{"formula": "zinc-blende ZnS", "xc": "PBE", "mean electron mass [m_e]": 0.17, "measured": "electron mass = 0.34 m_e (zincblende, average mass at zone centre)"}
{"formula": "zinc-blende boron phosphide", "sg": "No. 216", "case": "at 20 GPa", "xc": "PBE", "mean electron mass [m_e]": 0.31, "measured": "BP (zincblende, F-43m) at ambient pressure: electron mass = 0.67 m_e (300 K)"}
{"formula": "CuAu-ordered GaAlN2", "sg": "P-4m2", "case": "+2.4% biaxial strain in the (001) plane, other dimensions held", "xc": "LAK", "mean electron mass [m_e]": 0.25}
{"formula": "CuAu-ordered Ga2AsP", "sg": "P-4m2", "xc": "LDA", "mean electron mass [m_e]": 0.07}
{"formula": "trigonal GaAl3As4", "sg": "No. 156", "xc": "PBE", "mean electron mass [m_e]": 0.08}
{"formula": "Sc2InAlN4", "sg": "Cmmm", "xc": "r2SCAN", "remark": "doubtful", "mean electron mass [m_e]": 0.34}
{"formula": "cubic boron arsenide", "sg": "No. 216", "case": "+2.4% biaxial strain in the (001) plane", "xc": "LDA", "mean electron mass [m_e]": 0.31}
{"formula": "tetragonal In2AlP2Sb", "sg": "No. 119", "xc": "revTPSS", "mean electron mass [m_e]": 0.07}
{"formula": "tetragonal InYAl2N4", "sg": "No. 82", "xc": "PBEsol", "mean electron mass [m_e]": 0.25}
{"formula": "alpha-quartz silica", "sg": "No. 154", "xc": "SCAN", "mean electron mass [m_e]": 0.49, "measured": "SiO2 (amorphous): electron mass = 0.5 m_e (film, tunnelling effective mass, thermally grown thin oxide, Fowler-Nordheim tunnelling)"}
{"formula": "rhombohedral ZnSiN2 (zinc silicon nitride)", "sg": "No. 160", "case": "+0.75% biaxial strain in the (0001) plane", "xc": "r2SCAN+D4", "mean electron mass [m_e]": 0.25}
{"formula": "cubic SrF2", "sg": "Fm-3m", "case": "+1.5% biaxial strain in the (110) plane, other dimensions held", "xc": "WC", "mean electron mass [m_e]": 0.51}